Computed values

Q: What does DFT-HSE06 give for the (110) surface of BaZrWN4 (P21/m) (8.0 Å film) (remark: doubtful: the cells may differ in a second way, such as a distortion that only some of them made, so their differences needn't come from the stated change)?
A: The conduction band minimum below the vacuum level is 1.44 eV.

Q: What does optPBE-vdW give for the (11-20) FrZnBi surface (No. 187) (4.7 Å thin film)?
A: The conduction band minimum below the vacuum level is 2.55 eV.

Task: estimate the r²SCAN+SOC result for the (010) InGaS2Se surface (No. 8) (5.7 Å thin film).
Answer: conduction band minimum below the vacuum level 4.08 eV

Q: What does DFT-r2SCAN give for a (001) film of Sr2SbBr (about 10 Å thick ({100} on the underlying cubic axes), with P for the outermost Sb)?
A: The conduction band minimum below the vacuum level is 2.00 eV.

Q: What does DFT-PBEsol give for the (101) surface of Ca3W2N6 (I4/mmm) (11.4 Å film)?
A: The conduction band minimum below the vacuum level is 3.51 eV.

Q: What does HISS give for a 2D sheet of Hf2Zr2SnS10 (No. 12) (2 monolayers)?
A: The conduction band minimum below the vacuum level is 5.44 eV.

Q: What does HSE12 give for the (10-10) CsIBr2 surface (No. 166) (3.7 Å thin film) (remark: doubtful: a label or description may not fit the structure that was computed)?
A: The conduction band minimum below the vacuum level is 3.38 eV.

Task: estimate the DFT-PBEsol result for the (100) YSc4N5 surface (No. 12) (13.9 Å thin film).
Answer: conduction band minimum below the vacuum level 3.60 eV

Task: estimate the vdW-DF3-opt1 result for a 2D sheet of InGa3Se3S.
Answer: conduction band minimum below the vacuum level 4.44 eV

Q: What does TM give for the (010) Ta2VO6 surface (No. 12) (3.7 Å thin film)?
A: The conduction band minimum below the vacuum level is 3.59 eV.

Task: estimate the HSE12s result for the Cl_I defect (next to 2 Mg and 1 Sr) in a sheet of SrMg2I6 (1 in every 18 substituted).
Answer: conduction band minimum below the vacuum level 2.70 eV

Q: What does HLE16 give for the (010) CsCl2 surface (No. 12) (9.4 Å thin film)?
A: The conduction band minimum below the vacuum level is 5.69 eV.

Task: estimate the HISS result for the (010) InAuZrTe3 surface (No. 11) (4.1 Å thin film).
Answer: conduction band minimum below the vacuum level 4.05 eV

Q: What does DFT-PBEsol give for the (100) CsAlTe2 surface (No. 15) (11.1 Å thin film)?
A: The conduction band minimum below the vacuum level is 2.85 eV.

Q: What does mBEEF give for the (010) Cu2SiS2Se surface (No. 44) (11.0 Å thin film)?
A: The conduction band minimum below the vacuum level is 4.04 eV.

Q: What does DFT (LDA) give for the (110) CdCN2 surface (No. 122) (10.3 Å thin film)?
A: The conduction band minimum below the vacuum level is 4.14 eV.